First-principles data

Q: What does r²SCAN give for type-I clathrate Ge19P4Br4?
A: The mean electron mass is 0.33 m_e.

Task: estimate the r2SCAN+rVV10 result for Cs2HfCl5F [I4mm].
Answer: mean electron mass 2.00 m_e

Q: What does r²SCAN give for Hg2P3Cl [C2/c]?
A: The mean electron mass is 0.38 m_e.

Q: What does r²SCAN give for BaMoTeO5F2 [P21/c]?
A: The mean electron mass is 4.30 m_e.